Formula, Symmetry, Functional, Remark, Result
"chalcopyrite CuAlTe2(110) with an AlB2-type YSi2(11-20) overlayer, fit 2", -, r²SCAN+rVV10 with HSE06 band edges, this method failed a lab check: a barrier's change between two metals on one substrate, Schottky barrier height for electrons 1.41 eV; Schottky barrier height for holes 0.698 eV
Fd-3m Si(111) on Fm-3m Mg2Ge(111), -, r²SCAN+rVV10, -, minimum interfacial distance 2.60 angstrom
As1 Ba1 Cd1 F1, "P4/nmm, No. 129", an estimate of the branch point (r²SCAN+rVV10), -, charge neutrality level (CNL) measured from the top of the valence band -0.08 eV
cubic ScAl3(110)/orthorhombic NaAlF4(010), -, r²SCAN+rVV10, this method failed a lab check: work of separation, interfacial work of separation 0.405 J m-2